Calculated properties

Q: What does r2SCAN give for the Li_i defect in La16CuIr7O48 (P-1, triclinic)?
A: The Li–host binding energy for a single guest atom is 4.36 eV, the voltage on addition of one Li atom is 4.36 V, the ΔV on adding one Li atom is -1.4 Å^3 and the difference in total cell magnetic moment (with minus without one interstitial Li atom) is 0.00 μ_B.

Q: What does r2SCAN+rVV10 give for the Li_i defect in In2Te2Se (Cc, monoclinic) (remark: may include the filling of a band)?
A: The Li–host binding energy for a single guest atom is 1.01 eV and the voltage on addition of one Li atom is 1.01 V.

Q: What does r2SCAN give for interstitial Li in PbAl4O8 (C2/m)?
A: The Li–host binding energy for a single guest atom is 2.51 eV, the voltage on addition of one Li atom is 2.51 V, the ΔV on adding one Li atom is 7.0 Å^3 and the difference in total cell magnetic moment (with minus without one interstitial Li atom) is 1 μ_B.

Task: estimate the r2SCAN result for the Li_i defect in calcium metavanadate (C2/m, monoclinic) (remark: may include the filling of a band).
Answer: Li–host binding energy for a single guest atom 2.00 eV and voltage on addition of one Li atom 2.00 V